Q: What does r2SCAN with spin-orbit coupling, by independent particles and with the shift to HSE06's gap, where absorption reaches 1 per μm give for AlWO4 [C2/m] (gap: HSE06, wavelength: 589, thickness: 500)?
A: The photon energy at which absorption reaches 1 per μm with spin-orbit coupling is 2.40 eV.

Q: What does DFT (r2SCAN) give for BaMg₂As₂ [I4/mmm]?
A: The net magnetic moment is 0.00 μB/atom.

Task: estimate the r2SCAN+rVV10 result for Ag₃TeI [Pc].
Answer: net magnetic moment 0.00 μB/atom

Task: estimate the DFT-PBEsol result for PtHg₄ [Im3̄m].
Answer: logarithmic mean energy of the phonons that couple 6.2 meV and product of λ and the phonons' mean square energy 14 meV²